First-principles data

When an In atom (bonded to 6 O at 2.12 to 2.32 Å) in amorphous indium-gallium oxide (2:1 In:Ga) (pristine structure from quench run 7) is calculated with LAK on r2SCAN geometries (remark: such values missed their lab check, which had only other elements; a learned potential made the glass; the sign means little, as η is near 1), the C_Q(¹¹⁵In) is -187 MHz.